Q: What does r2SCAN+rVV10 give for C6H2Ag2N2O4 (space group #78)?
A: The modulus of rigidity (G) is 13.7 GPa, the Young's modulus E is 36.6 GPa, the lateral contraction ratio ν is 0.34, the ρ_calc is 3.80 g/cm3, the bulk modulus is 33.8 GPa and the universal anisotropic index is 1.9.

Q: What does r2SCAN give for polar Dion–Jacobson phase CsNdNb2O7?
A: The electron effective mass along c is 0.56 m0 and the electron effective mass along b is 0.71 m0.

Task: estimate the r2SCAN result for Nb6CoAl (space group #200).
Answer: mean atoms-in-molecules (AIM) charge on Nb 0.23 e, mean atoms-in-molecules (AIM) charge on Co -1.09 e and mean atoms-in-molecules (AIM) charge on Al -0.26 e

Q: What does r2SCAN+rVV10 give for TlCuSnTe3 (space group #11)?
A: The principal EFG component Vzz at the Sn site is -2.69 ×10²¹ V/m² and the asymmetry parameter η of the Sn EFG tensor is 0.30.